Simulation summary

Task: estimate the r²SCAN+rVV10 result for the reaction C3H8(g) → CH(CH3)2* + H* (dissociative adsorption; CH(CH3)2 goes to the Ga rest atom and H to the Ga adatom) at an adatom and the nearest rest atom (bare Ga and bare Ga) on Ga-adatom-stabilized clean GaN(0001)-(2×2) surface (1.05 nm² cell).
Answer: d(C–Ga) at the TS (bond formed) 2.22 Å, d(H–Ga) at the TS (bond formed) 1.93 Å, TS bond length of the C–H bond that is cleaved 1.65 Å and ν_i(TS), lower bound 1047 cm^-1

Q: What does r²SCAN+rVV10 give for the ligand transfer F* + Si(CH3)4 → CH3* + SiF(CH3)3, which hands CH3 to a top Ga atom (originally bonded to 3 F and 2 O) on fluorinated β-Ga₂O₃(010) with 11.6 F/nm² (1.37 nm² cell) (remark: the surface is metastable, as it has a lower form)?
A: The C-Ga separation at the saddle point (bond formed in the reaction) is 1.97 Å, the Si-F separation at the saddle point (bond formed in the reaction) is 2.18 Å, the Si-C separation at the saddle point (bond broken in the reaction) is 2.52 Å, the F-Ga separation at the saddle point (bond broken in the reaction) is 1.83 Å and the ω_imag at the TS, lower bound on its absolute value is 119 cm^-1.